Within r2SCAN+rVV10, against HSE06's band edges, Te on I's site in YMgI5 in P2/m is found to have a dopant acceptor level above the valence-band top of 0.74 eV and a defect's deepest level, from the nearer band edge of 0.74 eV.
Within r2SCAN+rVV10, rhombohedral K3Au3As2 in #166 is found to have a magnetic moment of 0.0 μB/atom.
Within DFT (r2SCAN), tetragonal Rb2CaH4 in #139 is found to have a density of 2.41 g/cm³ and a cohesive energy of 2.28 eV/atom.
Within r2SCAN+rVV10, the hexagonal MoN2(10-12) surface in #187 (remark: may be polar) is found to have a surface energy of 2.8 J/m2.
tetragonal PbBrF in #129 was studied in DD-r2SCANH with spin-orbit coupling, where its excess of the least direct gap over the band gap by DD-r2SCANH equals 0.00 eV.
ZrCu5Al7H in Cm was studied in DFT (r2SCAN), where its volume equals 13 Å³/atom.
rhombohedral Y2CuP2I in #160 was studied in a learned potential, on slabs that it relaxed and DFT didn't, where its mean surface energy of the equilibrium shape, from slabs that a learned potential relaxed and DFT didn't equals 0.40 J/m², its share of the equilibrium shape on its main form of face, from slabs that a learned potential relaxed and DFT didn't equals 67 %, its flatness of the equilibrium shape, from slabs that a learned potential relaxed and DFT didn't equals 4.57, its elongation of the equilibrium shape, from slabs that a learned potential relaxed and DFT didn't equals 1 and its sphericity of the equilibrium shape, from slabs that a learned potential relaxed and DFT didn't equals 0.61.
tetragonal BaLaIr4Sn4 in #99 was studied in DFT (PBE), where its volume equals 23 Å³/atom.
the Br–Si(O)(O)–O–Si–NH2 surface dimer (ε = +0.5%) was studied in DFT (PBE), where its strain and crowding energy equals 0.61 eV per dimer.
Within DFT (r2SCAN), tetragonal NbNi2Si2 in #139 is found to have a volume of 13 Å³/atom.
The (001) surface of ZrNBr in Pmmn was studied in r2SCAN+rVV10, where its semilocal ionisation energy equals 6.72 eV and its semilocal electron affinity equals 4.51 eV.
Within PBEsol against the same mixture, Sr5La7Cu12O36 in C2 (compare: mixture) is found to have an energy in PBEsol above the mixture of its competing phases of 36 meV per atom.
monoclinic Cd2(PO4)(OH) in #11 was studied in r2SCAN+rVV10, where its magnetic moment equals 0.0 μB/atom.
Within r2SCAN+rVV10, the (101) surface of SrS3 in P-421m is found to have a semilocal ionisation energy of 4.97 eV and a semilocal electron affinity of 3.14 eV.
Within DFT (r2SCAN), triclinic MgWO3 in #2 is found to have a magnetic moment of 0.0 μB/atom.
cubic Mg4P6N12S in #217 was studied in DFT (r2SCAN), where its shear modulus equals 78 GPa and its Young's modulus equals 201 GPa.